[RPBE] Ta substituting for Al at the Σ3 (112)[1-10] symmetric tilt grain boundary in CsCl-type RuAl, 1.15 solute atoms per nm² (remark: not checked against measurements): segregation energy from the same sort of site in bulk RuAl (negative if bound) (most stable site) = -0.15 eV